Computed values

optB86b-vdW predicts that a 4-layer stack of WSi2N4 in AbBcBbA BcCaCcB AbBcBbA BcCaCcB stacking (atomic planes listed from the bottom, A/B/C for anions and a/b/c for cations) (remark: not checked against measurements) has a computed band gap of 1.9 eV.
rev-vdW-DF2 predicts that a (001) slab of NiSi (nickel monosilicide) [Pnma] (outer planes as cut: Si/Si/Ni/Ni at depths of 0.0/0.9/1.5/2.2 Å, axes: 5.2 × 3.4 × 5.6 Å) (remark: not checked against measurements) has a surface energy (at mid-range chemical potentials) of 2.0 J/m2, a surface energy (Si-poor limit) of 2.2 J/m2 and a surface energy (Si-rich limit) of 1.9 J/m2.
DFT (r2SCAN) gives an O atom (bonded to 2 In and 2 Zn; 2.75 Å from the defect) at an O vacancy holding two H (charge +2; as one H on metal and a hydroxyl; the missing O was bonded to 4 In; nearest metals In at 2.0 Å, In at 2.2 Å, In at 2.3 Å, In at 2.5 Å and Ga at 3.5 Å) in amorphous In-Ga-Zn oxide (In:Ga:Zn = 3:1:2) (remark: such values missed their lab check; a learned potential made the glass; includes a lasting rearrangement of the glass) a quadrupole coupling C_Q of ¹⁷O of -1.85 MHz and a field-gradient asymmetry η of 0.51.
r²SCAN+rVV10 predicts that the reaction O-H* + MoCl5 → O-MoCl4* + HCl at a full inhibitor layer of bis(dimethylamino)dimethylsilane (bound by SiMe2(NMe2)2 + H* → SiC4H12N* + C2H7N; 2.0 per nm²), less one molecule per cell, on amorphous TiO2 with 4.1×10¹⁴ OH/cm² (simulation cell cross-section 1.46 nm²) (remark: one patch of a glass that a learned potential made) has a reacting H-Cl distance at the transition state of 1.52 Å, a reacting Mo-O distance at the transition state of 1.92 Å, a reacting O-H distance at the transition state of 1.25 Å and a reacting Mo-Cl distance at the transition state of 2.68 Å.
r²SCAN + T-matrix and Boltzmann transport gives antimony incorporated on the boron sublattice in cubic boron arsenide [F-43m] (1E20 defects/cc, defect charge +2, free-carrier scattering off) (remark: this method missed its lab check on dopants that give free carriers) a mean phonon-defect scattering rate from the mass change alone (1.5 THz) of 0.64 ns⁻¹, a mean phonon-defect scattering rate from the mass change alone (2 THz) of 2.7 ns⁻¹, a mean phonon-defect scattering rate from the mass change alone (3 THz) of 39 ns⁻¹, a mean phonon-defect scattering rate from the mass change alone (4 THz) of 130 ns⁻¹, a mean phonon-defect scattering rate from the mass change alone (6 THz) of 36 ns⁻¹ and a mean phonon-defect scattering rate from the mass change alone (8 THz) of 52 ns⁻¹.
r²SCAN+rVV10 predicts that undoped tetragonal Hf0.5Zr0.5O2 (P42/nmc) with charge-uncompensated vacancies on 1.56% of O sites (Hf16Zr16O63 SQS supercell, one configuration, matched to the polar phase's (111) plane at +2% biaxial strain, own lowest-energy orientation) (remark: this method missed its lab check; the tetragonal cell is distorted, and is tetragonal only on average) has a mean static permittivity (at fixed strain) of 39.4, a static permittivity normal to the film (at fixed strain, with its fourfold axis at about 55° to the film's normal) of 30.1, a lowest principal static permittivity (at fixed strain) of 17.6, a middle principal static permittivity (at fixed strain) of 38.6 and a highest principal static permittivity (at fixed strain) of 62.0.
r²SCAN+rVV10 gives the band of the O-H stretch of OH bonded to Hf (the highest in wavenumber of 3 such; one mode per cell) at the reacting site before the step Hf-O-H* + HfCl4 → Hf-O-HfCl3* + HCl (earlier: HfCl4 binds at O-H and loses Cl as HCl, then H2O replaces the grafted group's Cl with OH, releasing HCl (three times)) on α-cristobalite SiO2(101) surface with 4.9 single silanol groups per nm² (supercell cross-section 1.6 nm²) (remark: not checked against measurements) an infrared intensity (per cell, field normal to the surface) of 100 km/mol.
DFT (r2SCAN) gives an O atom (bonded to 3 Ga at 1.83 to 1.88 Å) in amorphous In-Ga-Zn oxide (In:Ga:Zn = 1:2:1) (defect-free, quenched sample 1) (remark: such values missed their lab check; a learned potential made the glass) a quadrupole coupling C_Q of ¹⁷O of 5.31 MHz and a field-gradient asymmetry η of 0.50.
r²SCAN-D4/SMD//B3LYP-D4 gives HF + SiH2(OH)(SiH3) → SiH2F(SiH3) + H2O (in water) (undissociated solutes at 1 mol L⁻¹ in pure water, no explicit solvent molecules) (remark: checked against only a few measurements; the continuum hydrates HF too weakly) a Gibbs energy of reaction at 25 °C of -33.4 kJ/mol.
DFT (LDA) gives t-ZrO2:Ba (P42/nmc) with 3.12% Ba on the cation sublattice and 1.56% charge-compensating V_O on the O sublattice (Zr31BaO63 SQS supercell, one configuration, matched to the polar phase's (001) plane at -1% biaxial strain, own lowest-energy orientation) (remark: not checked against measurements) a mean optical permittivity of 5.52.
ωB97M-V/SMD//B3LYP-D4 gives the first transition state in the aqueous cleavage of the Al-O bond of Al(OH)2(H2O)-OSi(OH)3 (a cluster model of a silicate of Al) by HO2⁻ (keeping its O-O bond) (3 further explicit waters, etchant at 1 mol/L, a path on which the metal first binds the new group; at this point: Al-O forms and 2 H transfers) a Al-O Wiberg bond order (bond to the leaving group) of 0.52, an intrinsic atomic orbital charge on the central Al of 1.47 e, an intrinsic atomic orbital charge on the leaving O of -1.06 e and a Al-O Wiberg bond order (forming bond) of 0.26.
DFT (r2SCAN) gives an interstitial O2 molecule in amorphous In-Ga oxide (In:Ga = 1:1) (charge 0, as a triplet O2 molecule, with O bonded to no metal, and O bonded to no metal) (remark: a learned potential made the glass) a O-O bond length of 1.206 Å, a highest harmonic wavenumber of the defect's atoms, with the host held of 1582 cm-1 and a mean Bader charge of that O of -0.04 e.
r²SCAN+rVV10 gives cleavage along the (0001) plane of MoS2 (molybdenum(IV) sulfide) [P63/mmc] (2H polytype, cleavage across the 3.10 Å gap between adjacent S planes) (remark: on a k-mesh that may miss the band edges) a computed band gap (at a rigid opening of 0.15 Å) of 1.05 eV, a computed band gap (at a rigid opening of 0.3 Å) of 1.07 eV, a computed band gap (at a rigid opening of 0.45 Å) of 1.08 eV, a computed band gap (at a rigid opening of 0.6 Å) of 1.09 eV, a computed band gap (at a rigid opening of 0.64 Å) of 1.10 eV and a computed band gap (at a rigid opening of 0.8 Å) of 1.10 eV.
hybrid DFT (HSE06) gives Ti-doped polar orthorhombic ZrO2 (Pca2₁) with Ti on 6.25% of cation sites (σ = 0, single SQS configuration, Zr30Ti2O64) (remark: not checked against measurements) a mean optical permittivity of 4.75.
DD-PBE0 predicts that interstitial H in amorphous In-Zn oxide (In:Zn = 2:1) (mean over sites, Fermi level at the conduction band minimum, against ½H2) (remark: a learned potential made the glass; not checked against measurements) has a formation energy (charge +1) of -0.97 eV.
r²SCAN+rVV10//rev-vdW-DF2 predicts that ZrI3 (zirconium triiodide) [P63/mcm] (remark: not checked against measurements; has imaginary modes) has an energy of formation (from solid Zr and I₂ gas) of -1.4 eV/atom.
CCSD(T)//ωB97X-D3(BJ) gives the gas-phase dissociative ionization e⁻ + SbCl3(OH2) → SbCl3 + H2O⁺ + 2 e⁻ (remark: not checked against measurements) a thermochemical threshold energy at 0 K of 12.80 eV.
DFT (LDA) predicts that wurtzite AlN with Ca on 8.33% of the cation sites and Ti on 8.33% of the cation sites ((0001) film at -2% biaxial strain, one quasi-random Al40Ca4Ti4N48 cell) (remark: the same calculation in r2SCAN+rVV10 missed its lab check) has an electromechanical coupling kt² of 5.4 %.
transition-state theory on r²SCAN+rVV10 gives (cyclopentadienyl)tris(dimethylamido)hafnium adsorbed on a full inhibitor layer of hexanethiol (bound by HexSH → C6H13S* + ½ H2; 6.1 per nm²), less one molecule per cell, on bare W(110) (1.48 nm² cell, gas at 10 Pa) (remark: not checked against measurements; the reference layer relaxed to a lower form; with estimated vibrations) a log10 of the equilibrium fractional coverage by the intact molecule, ignoring reactions (250 °C) of -8.7.
B3LYP-D4/C-PCM predicts that the intermediate in the aqueous cleavage of the Si-H bond of Si(OSiH3)3-H (a cluster model of silicon's native oxide) by water (helped by ethylenediamine) (3 further explicit waters, etchant at 1 mol/L, associative path; at this point: adduct) has a Si-H distance (bond to the leaving group) of 1.489 Å.
rev-vdW-DF2 gives atomic H adsorbed on bare TiN(111), ending in Ti (coverage of 1.08 nm⁻²) (remark: the same calculation in r2SCAN+rVV10 missed its lab check) an adsorption energy (negative if bound) of -3.76 eV and an adsorption energy (against half a free H2 molecule) of -1.33 eV.
optB88-vdW//rev-vdW-DF2 gives SiClOH* on Si-terminated t-MoSi2(112) (remark: the same calculation in rev-vdW-DF2 missed its lab check) a formation energy (against H2O(g), SiH4(g), HCl(g) and H2(g)) of -2.31 eV.
scalar-relativistic ωB97M-V predicts that a neutral Li atom interacting with a neutral Ca atom in vacuum (lowest state found, E(AB) − E(A) − E(B)) (remark: not checked against measurements) has an interaction energy (0.07 Å apart) of 7773.2 eV, an interaction energy (0.1 Å apart) of 4625.0 eV, an interaction energy (0.125 Å apart) of 3269.0 eV, an interaction energy (0.15 Å apart) of 2434.9 eV, an interaction energy (0.2 Å apart) of 1494.5 eV and an interaction energy (0.25 Å apart) of 985.5 eV.
scalar-relativistic ωB97M-V gives a neutral Se atom interacting with a neutral Ag atom in vacuum (lowest state found, E(AB) − E(A) − E(B)) (remark: not checked against measurements) an interaction energy (0.3 Å apart) of 9748.1 eV, an interaction energy (0.35 Å apart) of 6549.0 eV, an interaction energy (0.4 Å apart) of 4625.2 eV, an interaction energy (0.45 Å apart) of 3289.1 eV, an interaction energy (0.5 Å apart) of 2341.7 eV and an interaction energy (0.6 Å apart) of 1283.1 eV.
ωB97M-V//ωB97X-D3(BJ) gives the unimolecular decomposition of GaFCl2(g) to GaFCl(g) and Cl(g) (remark: not checked against measurements) a bond dissociation energy at 0 K of 4.10 eV.
DFT (r2SCAN) gives the Al-P complex formed by replacing two Cu atoms with one Al and one P in Cu (copper) [Fm-3m] (cell with 108 lattice sites, actual separation 4.40 Å, nominal site separation 4.37 Å, 2 mutual host neighbours) a shortest P-Cu distance of 2.51 Å and a displacement of P off the lattice site of 0.02 Å.
transition-state theory on HSE06-D3(BJ)//r²SCAN+rVV10 with a ωB97M-V cluster correction gives the reaction Si4H10(g) → Si2H5* + Si2H5* (dissociative adsorption) at the two atoms of one dimer (bare Si and bare Si) on otherwise Cl-covered Si(001) with a (2×1) reconstruction (periodic surface cell, 2.36 nm²) (remark: r2SCAN+rVV10 missed its lab check on barriers; a lower path may exist) a log10 of the rate of crossing the barrier in s⁻¹ (from the gas at 1 Torr, per free site, 400 °C) of 0.2, a log10 of the rate of crossing the barrier in s⁻¹ (from the gas at 1 Torr, per free site, 600 °C) of 0.2, a log10 of the rate of crossing the barrier in s⁻¹ (from the gas at 1 Torr, per free site, 800 °C) of 0.2, a log10 of the rate of crossing the barrier in s⁻¹ (from the gas at 1 Torr, per free site, 1000 °C) of 0.2, a log10 of the rate constant of crossing the barrier in s⁻¹ (from the adsorbed state, 400 °C) of 6.0 and a log10 of the rate constant of crossing the barrier in s⁻¹ (from the adsorbed state, 600 °C) of 7.5.
ωB97M-V//r²SCAN+rVV10 predicts that the reaction La* + 3 Cl* + 2 Hacac(g) → La vacancy + LaCl(acac)2(g) + 2 HCl(g) at a top La atom (originally bonded to 8 Cl) on LaCl3(10-10) surface (1.96 nm^2 surface supercell) (remark: r2SCAN+rVV10 missed its lab check on which materials etch) has an overall reaction energy per atom removed of 4.37 eV.
r²SCAN+rVV10 gives rock salt-type GaN:Mg,Nb (25% Mg, 12.5% Nb, relative to all cations) (σ = 0, single SQS configuration, Ga30Mg12Nb6N48) an effective coordination number of Ga of 5.7, a mean bond length of Ga of 2.110 Å, an effective coordination number of Nb of 5.4, a mean bond length of Nb of 2.078 Å, an effective coordination number of Mg of 5.9 and a mean bond length of Mg of 2.189 Å.
transition-state theory on r²SCAN+rVV10 gives the reaction [C6H6N]* + Ru(tmm)(CO)3 → [C6H6N]Ru(tmm)(CO)2* + CO (Ru(tmm)(CO)3 = tricarbonyl(trimethylenemethane)ruthenium) at a full inhibitor layer of aniline (bound by aniline + OH* → C6H6N* + H2O; 2.3 per nm²) on hydroxylated monoclinic ZrO2(-111), with 4.5 bridging OH per nm² (1.33 nm² cell, gas at 10 Pa) (remark: not checked against measurements; an unconfirmed saddle; with estimated vibrations) a Arrhenius activation energy of the reaction from the adsorbed state (250 °C) of 2.08 eV, a log10 of the prefactor of the reaction from the adsorbed state in s⁻¹ (250 °C) of 13.1, a log10 of the rate constant of the reaction from the adsorbed state in s⁻¹ (250 °C) of -7.0, a log10 of the reverse rate constant in s⁻¹ (250 °C) of 9.4 and a log10 of the reaction probability per collision (250 °C) of -16.2.
ωB97X-D3(BJ) predicts that the gas-phase ligand exchange Cu(Me-amd) + SiH3N(CH3)2 → Cu(N(CH3)2) + SiH3N(C(CH3)(NCH3))(CH3) (Me-amd: N,N'-dimethylacetamidinate) has a Cu-N distance (new bond in the first product) of 1.83 Å, a Cu-N Mayer bond order (new bond in the first product) of 0.94, a Hirshfeld charge on the Cu in the first product of 0.36 e, a Si-N distance (new bond in the second product) of 1.76 Å, a Si-N Mayer bond order (new bond in the second product) of 1.14 and a Hirshfeld charge on the Si in the second product of 0.32 e.
r²SCAN-D4//ωB97X-D3(BJ) predicts that the gas-phase dissociation Nb(OH)2 → Nb(OH) + OH (remark: not checked against measurements) has a bond dissociation energy at 0 K of 5.38 eV.